PBEsol run on LuAlNb2O8 (P1, triclinic), niobium-site titanium (6-fold site), 1 in 6 (remark: doubtful: it relaxed to a cell whose proportions differ from the given one's by over 8%) finished: net spin magnetization integrated over the cell = 1 Bohr magnetons, largest local magnetic moment (spin contribution) = 0.264 Bohr magnetons
r2SCAN run on RbIO3 (Pmn21, orthorhombic), oxygen-site fluorine (2-fold site), 1 in 24 finished: net spin magnetization integrated over the cell = 1 Bohr magnetons, largest local magnetic moment (spin contribution) = 0.154 Bohr magnetons
HLE17 run on KNa2SbCl6 (R3), Cd substituting for Na (site 1 of 2), 1 in 8 finished: net spin magnetization integrated over the cell = 1.009 Bohr magnetons, largest local magnetic moment (spin contribution) = 0.149 Bohr magnetons
r2SCAN+rVV10 run on CuFeI4 (C2, monoclinic), iron-site ruthenium, 1 in 6 (remark: doubtful: a missing or small moment may come from starting with too little spin, or none) finished: net spin magnetization integrated over the cell = 4 Bohr magnetons
PBEsol run on ordered In0.375Ga0.625P0.875As0.125 (Pmm2, orthorhombic), neutral indium-site vacancy (site 1 of 3), 32-atom cell (remark: doubtful) finished: net spin magnetization integrated over the cell = 0.302 Bohr magnetons, largest local magnetic moment (spin contribution) = 0.030 Bohr magnetons
PBEsol run on CaLaPt4In2 (P-6m2), Fe substituting for Pt (next to 3 Ca, 3 In, 1 La and 4 Pt), 1 in 16 (remark: doubtful) finished: net spin magnetization integrated over the cell = 1.963 Bohr magnetons
rev-vdW-DF2 run on ordered W0.5Mo0.5AsBr (P3m1, trigonal), neutral arsenic-site vacancy (next to 3 Mo), 24-atom cell (remark: doubtful) finished: net spin magnetization integrated over the cell = 0.196 Bohr magnetons, largest local magnetic moment (spin contribution) = 0.061 Bohr magnetons
HSE06 run on Cu2Cr3AsS8 (R-3m, rhombohedral), neutral sulfur-site vacancy (next to 3 Cr and 1 Cu), 28-atom cell finished: net spin magnetization integrated over the cell = 16.24 Bohr magnetons, largest local magnetic moment (spin contribution) = 2.852 Bohr magnetons
LDA run on HfSn3S2Se6 (P2/m, monoclinic), sulfur-site phosphorus, 1 in 4 (remark: doubtful: the moment doesn't fit the electron count, so bands are partly filled on this k-mesh) finished: net spin magnetization integrated over the cell = 0.552 Bohr magnetons, largest local magnetic moment (spin contribution) = 0.135 Bohr magnetons
TASK run on 3C-AlN, aluminum-site ruthenium, 12.5% Ru finished: net spin magnetization integrated over the cell = 1 Bohr magnetons, largest local magnetic moment (spin contribution) = 0.689 Bohr magnetons
r2SCAN+D3(BJ)-ATM run on IrS2O8 (C2/m, monoclinic), oxygen-site chlorine (site 1 of 3), 1 in 24 finished: net spin magnetization integrated over the cell = 2 Bohr magnetons, largest local magnetic moment (spin contribution) = 0.472 Bohr magnetons
N12 run on SiC2N4 (Pn-3m, cubic), carbon-site cobalt, 1 in 16 finished: net spin magnetization integrated over the cell = 1 Bohr magnetons, largest local magnetic moment (spin contribution) = 0.887 Bohr magnetons
HSE06 run on MnSe (R-3m, rhombohedral), selenium-site antimony (site 1 of 2), 1 in 12 (remark: not the ground state) finished: net spin magnetization integrated over the cell = 57.76 Bohr magnetons, largest local magnetic moment (spin contribution) = 4.555 Bohr magnetons
PBEsol run on Cd4Hg2Se5Te (P3m1, trigonal), mercury-site gallium (site 2 of 2), 1 in 6 (remark: doubtful) finished: net spin magnetization integrated over the cell = 0.263 Bohr magnetons, largest local magnetic moment (spin contribution) = 0.020 Bohr magnetons
r2SCAN run on Rb2LiVS4 (Fddd), Ti substituting for V, 1 in 4 (remark: doubtful) finished: net spin magnetization integrated over the cell = 0.999 Bohr magnetons
PBEsol run on Mg6MnO8 (Fm-3m), Na substituting for Mg, 4.17% Na finished: net spin magnetization integrated over the cell = 11 Bohr magnetons, largest local magnetic moment (spin contribution) = 2.508 Bohr magnetons
r2SCAN run on LaIn2BiTe4 (P2/m, monoclinic), bismuth-site titanium, 1 in 4 finished: net spin magnetization integrated over the cell = 1 Bohr magnetons, largest local magnetic moment (spin contribution) = 1.043 Bohr magnetons
PBEsol run on Ru2Ir9Co (P4/mmm, tetragonal), cobalt-site rhodium, 1 in 4 (remark: doubtful) finished: net spin magnetization integrated over the cell = 2.354 Bohr magnetons, largest local magnetic moment (spin contribution) = 0.974 Bohr magnetons
r2SCAN run on ordered Hf0.5Ti3.5AlN3 (P3m1, trigonal), nitrogen-site carbon (site 2 of 6), 4.17% C (remark: doubtful) finished: net spin magnetization integrated over the cell = 0.996 Bohr magnetons
PBEsol run on ordered Mg0.5Zn0.5S0.75Te0.25 (P3m1, trigonal), neutral fluorine interstitial, 32-atom cell (remark: doubtful: the moment doesn't fit the electron count, so bands are partly filled on this k-mesh) finished: net spin magnetization integrated over the cell = 0.556 Bohr magnetons, largest local magnetic moment (spin contribution) = 0.079 Bohr magnetons
r2SCAN+rVV10 run on double perovskite Ca2CoTeO6, calcium-site indium, 1 in 8 finished: net spin magnetization integrated over the cell = 11.07 Bohr magnetons, largest local magnetic moment (spin contribution) = 2.559 Bohr magnetons
TM run on tetragonal SrTiO3 (I4/mcm), Re substituting for Ti, 1 in 8 finished: net spin magnetization integrated over the cell = 3 Bohr magnetons, largest local magnetic moment (spin contribution) = 1.857 Bohr magnetons
PBEsol run on YNi11Si (C2/m, monoclinic), neutral nitrogen interstitial, 26-atom cell (remark: doubtful) finished: net spin magnetization integrated over the cell = 2.372 Bohr magnetons
N12 run on Sr2CrNbO6 (C2/m, monoclinic), oxygen-site nitrogen (5-fold site), 1 in 18 (remark: not the ground state) finished: net spin magnetization integrated over the cell = 7.999 Bohr magnetons, largest local magnetic moment (spin contribution) = 2.539 Bohr magnetons